First-principles data

When the (110) Ag1 La2 O1 P2 surface (C2/m, no. 12) (slab thickness = 8.0 Å) is calculated with r2SCAN+D3(BJ), the CBM depth below vacuum is 2.36 eV. When the (110) surface of Zn2OSe (I-42d) (7.2 Å film) is calculated with GGA-PBEsol, the CBM depth below vacuum is 4.37 eV. We ran LDA on the (11-20) ordered GaP0.5As0.5 surface (R-3m, no. 166) (slab thickness = 9.8 Å) and found that its CBM depth below vacuum is 4.38 eV. We ran HSE on the (100) surface of BaCaCdPAs (Cmc21) (8.7 Å film) and found that its CBM depth below vacuum is 2.65 eV. We ran r²SCAN on the (010) ordered In0.2Ga0.4Al0.4P surface (Cm, no. 8) (slab thickness = 5.9 Å) and found that its CBM depth below vacuum is 4.89 eV. When the (100) Ag1 Au1 H6 Rb2 surface (I4/mmm, no. 139) (slab thickness = 11.7 Å) is calculated with LDA, the CBM depth below vacuum is 2.31 eV. We ran LDA on the (110) Ag2 Cd1 Ge1 Se2 Te2 surface (Fmm2, no. 42) (slab thickness = 6.1 Å) and found that its CBM depth below vacuum is 4.41 eV. We ran LDA on the (010) surface of Ga4N2PAs (Cm) (5.3 Å film) and found that its CBM depth below vacuum is 4.66 eV.